Simulation summary

1. bilayer of GaSe-type GaInS2 (S-Ga-In-S from the bottom) on PtSe2 midway between AbC AccA and AbC BaaB stacking, sites lettered from the bottom, anions in capitals, strained to a common lattice: HSE06-D3(BJ) on r2SCAN+rVV10 geometries (remark: not checked against measurements) change in electrostatic potential from the bottom vacuum to the top vacuum -357.5 mV
2. a 3-layer stack of α-In2Se3-type Ga2Se3 (fourfold side up) in AcBbA BaCcB CbAaC stacking, sites lettered from the bottom, anions in capitals: optB86b-vdW (remark: not checked against measurements; rough, as the gap is nearly or fully closed) change in electrostatic potential from the bottom vacuum to the top vacuum 2118.7 mV, out-of-plane 2D polarization (positive upward) 18.759 pC/m
3. bilayer of GaSe-type Ga2SeTe (Se-Ga-Ga-Te from the bottom) in AbbA AbbA stacking, sites lettered from the bottom, anions in capitals: optB86b-vdW (remark: not checked against measurements) change in electrostatic potential from the bottom vacuum to the top vacuum 706.8 mV
4. a bilayer of ZrSSe (Se-Zr-S from the bottom) on GaSe in AbbA AcB stacking, sites lettered from the bottom, anions in capitals, strained to a common lattice: HSE06-D3(BJ) on r2SCAN+rVV10 geometries (remark: not checked against measurements) change in electrostatic potential from the bottom vacuum to the top vacuum -26.9 mV